Compound, Space group, System, Method, Remark, Result
Al2Co10Mo2NbTa, Imm2, -, r²SCAN, -, density of states within about 0.4 eV of the Fermi level 0.811 states/eV per atom; energy of mixing from TaMoCo5Al and NbMoCo5Al in the Amm2 structure 0.112 meV/atom
YMg3Ca2, P4/mmm, "cadmium-for-magnesium substitution (14-fold site), 1 in 12", HSE12, -, density of states within about 0.4 eV of the Fermi level 0.651 states/eV per atom
Ti2Rh3Cu, P-3m1, "neutral Ti-on-Cu antisite, 36-atom cell", HSE, -, density of states within about 0.4 eV of the Fermi level 0.422 states/eV per atom
MnFe6Pt3Ni4, P4mm, "Co substituting for Fe (site 4 of 6), 16.7% Co", HISS, doubtful: the cell isn't fully relaxed, density of states within about 0.4 eV of the Fermi level 0.273 states/eV per atom; spin polarisation near the Fermi level -22.03 %; net spin moment of the cell 27.08 μB; largest spin moment on one atom 4.141 μB
Mg6Pt5Au, P2/m, "neutral Pt vacancy (next to 8 Mg and 4 Pt), 24-atom cell", HSE, -, density of states within about 0.4 eV of the Fermi level 0.228 states/eV per atom
HfSnS3Te, P3m1, "P substituting for S (site 1 of 3), 1 in 12", r²SCAN+rVV10, -, density of states within about 0.4 eV of the Fermi level 0.256 states/eV per atom
Al6MoZr, P4/mmm, "niobium-for-zirconium substitution, 1 in 4", r²SCAN+SOC, -, density of states within about 0.4 eV of the Fermi level 0.322 states/eV per atom
Ru4Rh3, P63/m, "neutral Rh vacancy, 28-atom cell", GGA-PBEsol, -, density of states within about 0.4 eV of the Fermi level 1.024 states/eV per atom
Ir5Sn7, I4mm, "Bi substituting for Sn (site 1 of 3), 1 in 21", r²SCAN+SOC, -, density of states within about 0.4 eV of the Fermi level 0.334 states/eV per atom
Sc2Co3Ga, R-3m, "neutral Ga vacancy, 24-atom cell", HSE, -, density of states within about 0.4 eV of the Fermi level 0.457 states/eV per atom; spin polarisation near the Fermi level 0.40 %; net spin moment of the cell 15.26 μB; largest spin moment on one atom 1.877 μB
Ag3Pt, Pm-3m, "iridium-for-platinum substitution, 1 in 8", GGA-PBEsol, -, density of states within about 0.4 eV of the Fermi level 0.449 states/eV per atom
TiVRu, I4mm, "W substituting for Ti, 1 in 9", r²SCAN, -, density of states within about 0.4 eV of the Fermi level 0.490 states/eV per atom
Al8In, I4/mmm, "neutral vacancy on the aluminum sublattice (next to 11 Al and 1 In), 27-atom cell", vdW-DF2, doubtful, density of states within about 0.4 eV of the Fermi level 0.413 states/eV per atom
FePd3, P63/mmc, "neutral B interstitial, 24-atom cell", HSE, -, density of states within about 0.4 eV of the Fermi level 0.284 states/eV per atom; spin polarisation near the Fermi level -26.56 %; net spin moment of the cell 27.02 μB; largest spin moment on one atom 3.866 μB
GaV2Ta, P4/mmm, "tin-for-gallium substitution, 25% Sn", GGA-PBEsol, -, density of states within about 0.4 eV of the Fermi level 0.873 states/eV per atom
Co7Rh3, P-6m2, -, HSE03, doubtful: the cell isn't fully relaxed, density of states within about 0.4 eV of the Fermi level 0.409 states/eV per atom; spin polarisation near the Fermi level -22.36 %; largest spin moment on one atom 2.300 μB
Au6Sr2Ge3, P31m, "silver-for-gold substitution (3-fold site), 1 in 18", HSE12s, -, density of states within about 0.4 eV of the Fermi level 0.350 states/eV per atom
Ir7Nb5, Pmm2, "neutral vacancy on the niobium sublattice (site 3 of 3), 24-atom cell", r²SCAN, -, density of states within about 0.4 eV of the Fermi level 0.803 states/eV per atom
BaSi2 (barium silicide), P6/mmm, -, optB88-vdW, -, density of states within about 0.4 eV of the Fermi level 0.540 states/eV per atom
CuIrMg4, P4/mmm, "neutral carbon interstitial, 24-atom cell", GGA-PBEsol, -, density of states within about 0.4 eV of the Fermi level 0.312 states/eV per atom
SnGa2Pd3Sr3, Amm2, -, r²SCAN, "doubtful: the cells may differ in a second way, such as a distortion that only some of them made, so their differences needn't come from the stated change", density of states within about 0.4 eV of the Fermi level 0.432 states/eV per atom; energy of mixing from SrPdGa and SrPdSn in the P-62m structure 0.826 meV/atom
AgRhBa2N, P4/mmm, "phosphorus-for-nitrogen substitution, 1 in 6", AM05, -, density of states within about 0.4 eV of the Fermi level 0.426 states/eV per atom
Al4Pt3IrY2, P-4m2, "gallium-for-aluminum substitution (site 1 of 3), 1 in 16", HSE, -, density of states within about 0.4 eV of the Fermi level 0.445 states/eV per atom
Mo3Ta4, R3m, "tungsten-for-molybdenum substitution (next to 1 Mo and 7 Ta), 1 in 12", LDA, -, density of states within about 0.4 eV of the Fermi level 0.814 states/eV per atom